Computed values

Calculations on holes in the valence band of AlGeTe (R-3m) with r2SCAN with spin–orbit coupling (remark: The undoped crystal's own electrons and holes change the coefficient by 10 μV/K or more up to 10¹⁸ per cm³ at 900 K, and the second set's often at heavier doping and lower temperature too. Those values hang on the gap, and on giving electrons and holes the same relaxation time. r2SCAN usually makes a gap too narrow. HSE06 gives these bands a gap of 1.20 eV) yield a Seebeck coefficient at 900 K (doping 1e+18 per cm³) of 493 μV/K, a Seebeck coefficient at 900 K (doping 1e+19 per cm³) of 345 μV/K and a Seebeck coefficient at 900 K (doping 1e+20 per cm³) of 166 μV/K.